Simulation summary

With HSE06, we obtain for the (010) surface of WMo2Ge6 [Immm] (8.2 Å film) a calculated band gap of 0.0 eV.
With HSE06, we obtain for the (100) surface of Sr3AsBi [Pmmn] (4.8 Å film) a calculated smallest direct gap of 0.324 eV.
With r2SCAN, we obtain for Sc substituting for Ti in Ca2TiIr3 [P63/mmc] (1 in 6) a density of states within about 0.4 eV of the Fermi level of 0.656 states/eV per atom.
Calculations on Ag2Co3 [P3m1, No. 156] with PET-OMat-S (machine-learned potential) yield a bulk modulus of 134 GPa.
With PBEsol, we obtain for SnZnBa (11-20) [P63/mmc, No. 194] (thickness t = 7.0 Å) a calculated band gap of 0.0 eV.
Calculations on the (101) surface of Ti3Pd2 [P4/mmm] (5.6 Å film) with PBEsol+DMFT yield a largest lasting moment of a d shell in the paramagnet of 0.724 μB, a largest instantaneous moment of a d shell of 1.783 μB and a mass enhancement of the quasiparticles of 1.455.
With PBEsol, we obtain for Fe2MoV [P4/mmm, No. 123] a volume of 12 Å³/atom.
With PBEsol, we obtain for PdNiLa4N4 [Cmmm, No. 65] a density of states within about 0.4 eV of the Fermi level of 0.350 states/eV per atom, a shear modulus (Hill average) of 55.70 GPa, a Young's modulus (Hill average) of 145.0 GPa, an energy of mixing from La2NiN2 and La2PdN2 in the I4/mmm structure of 10.68 meV/atom, a Poisson's ratio (Hill average) of 0.301 and a longitudinal speed of sound in a polycrystal of 5.074 km/s.
Calculations on InRh2Mg [Cmcm, No. 63] with AM05 yield a formation energy of -0.5 eV/atom.
With r2SCAN, we obtain for Mo8W [I4/mmm, No. 139] a lattice constant a of 9.458 Å and a lattice constant c of 3.154 Å.
With HISS+SOC, we obtain for the (110) surface of MgTaPt2 [P4/mmm] (6.1 Å film) (remark: doubtful: it includes the strain energy of another functional's geometry) a surface energy of 2.1 J/m2.
With r²SCAN+SOC, we obtain for Al4TaTi3 [C2/m, No. 12] a density of states within about 0.4 eV of the Fermi level of 0.685 states/eV per atom.